DFT results

At the PBE0-D3(BJ)/SMD//B3LYP-D4 level, the aqueous cleavage of the Si-N bond of Si(NH2)(OH)2-NHSiH3 (a cluster model of silicon nitride) by H3PO4 with H3O⁺ (3 further explicit waters, etchant at 1 mol/L, its parts already together, associative path) (remark: this method missed its lab check) shows a Gibbs energy ΔG of the post-reactive complex relative to the reactants at infinite separation (25 °C) of -70.0 kJ mol⁻¹.